DFT results

formula  space group  case  theory  remark  result
KBiS2  P-3m1  (10-10) surface, 14.0 Å film  TPSS  -  IP 5.07 eV
Li8N2Te  I41md  As substituting for N, 1 in 8  r²SCAN+rVV10  -  substitution energy -0.07 eV
indium gallium zinc oxide InGaZnO4  R3m  As_Ga center, 1/4 substitution  PBEsol  doubtful: two programs disagree under PBEsol  substitution energy 3.29 eV
MnSbSe2Br  Pnma  (001) surface, 12.7 Å film  HSE06  not the ground state  calculated energy band gap 1.31 eV
barium bismuth sulfide Ba4Bi2S  C2/m  -  TASK  -  calculated energy band gap 1.36 eV
calcium scandium copper germanide CaScCu2Ge2  P-3m1  neutral V_Sc center, 24-atom cell, μi = μi(pure element)  BEEF-vdW  doubtful: it includes the strain energy of another functional's geometry  E_f 2.58 eV
sodium calcium aluminum phosphide Na3Ca3AlP4  P6_3mc  Sb_P center (4-fold site), 1/16 substitution  PET-OMat-S+D3(BJ) (machine-learned potential)  -  substitution energy 0.59 eV
tetragonal Nb4N3  -  Ce_Nb center (4-fold site), x_Ce = 12.5%  PBEsol  -  DOS within ~0.4 eV of EF 0.593 states/eV per atom